Compound & System & Theory & d(C–I) of the breaking bond [Å] & Mayer bond order for the C-I bond being cleaved & Length of the developing rhodium–carbon bond [Å] & Mayer bond order (MBO) of the Rh–C bond being formed & Length of the developing rhodium–iodine bond [Å] & Mayer bond order (MBO) of the Rh–I bond being formed \\
\hline
transition state of the gas-phase oxidative addition Rh(Me-amd)(CO)2 + CH3CH2I → Rh(Me-amd)(C2H5)I(CO)2 & singlet path; Me-amd: N,N'-dimethylacetamidinate & ωB97X-D3(BJ) & 2.55 & 0.61 & 2.64 & 0.32 & 2.74 & 0.61 \\